Simulation summary

We ran PBEsol+DMFT on a neutral aluminum vacancy (Vac_Al) in V4AuAlC2 [P-6m2] (32-atom cell) and found that its largest persistent d-electron local moment in the paramagnet is 0.170 Bohr magnetons and its instantaneous d-shell moment (maximum over sites) is 1.809 Bohr magnetons. When manganese substituting for nickel (Mn_Ni) in PdCo2NiGe2 [P3m1] (1 in 6) is calculated with DFT-PBEsol, the energy of substitution is 0.79 eV. We ran HSE03 on the (0001) surface of Au6GeBi2 [P-3m1] (11.6 Å film) and found that its calculated energy band gap is 0.00 eV. We ran hybrid DFT (HSE06) on LaBiAl2O6 [Imm2] and found that its unit cell dimension a is 5.365 angstrom, its b is 7.522 angstrom and its c lattice constant is 5.417 angstrom. When a neutral platinum vacancy (Vac_Pt) in VCo2Pt [R-3m] (36-atom cell) is calculated with DFT (r2SCAN) (remark: doubtful), the DOS within ~0.4 eV of EF is 0.688 states/eV per atom, the spin polarisation near the Fermi level is -52.91 %, the total magnetic moment per cell is 9.846 Bohr magnetons and the highest spin magnetic moment among all atomic sites is 1.931 Bohr magnetons. When indium substituting for scandium (In_Sc) in LaSc2O4 [I41/amd] (1 in 8) is calculated with hybrid DFT (HSE06), the energy of substitution is 0.94 eV. We ran WC on the (11-20) surface of SrCuAs [P63/mmc] (4.2 Å film) and found that its calculated energy band gap is 1.16 eV. We ran r2SCAN+D3(BJ) on a (11-20) slab of MgYCuP2 [P3m1] (16.0 Å film) and found that its surface energy γ is 1.38 J/m2. We ran DFT (r2SCAN) on a neutral Ge vacancy (10-fold site) in Ni7Ge4 [P-6m2] (33-atom cell, Ni-rich) and found that its formation energy is 0.55 eV. When NdIrSi3 [I4mm] is calculated with SOGGA, the DOS within ~0.4 eV of EF is 1.310 states/eV per atom, the spin polarisation near the Fermi level is 78.01 % and the highest spin magnetic moment among all atomic sites is 2.973 Bohr magnetons. When a neutral Pd-on-Mg antisite (site 1 of 3) in Mg2Pd3Sb [P-3m1] (36-atom cell) is calculated with DFT-PBEsol, the DOS within ~0.4 eV of EF is 0.380 states/eV per atom. We ran hybrid DFT (HSE06) on thallium substituting for magnesium (Tl_Mg) in Mg2Pt [I4/mcm] (1 in 16) and found that its energy of substitution is 0.89 eV.